DFT results

[r2SCAN] KMgCuS2 [P2/c], +4.5% shear strain between [001] and [010]: calculated bandgap energy = 2.76 eV
[HSE06] TbGeBi [Cmcm]: calculated bandgap energy = 0.00 eV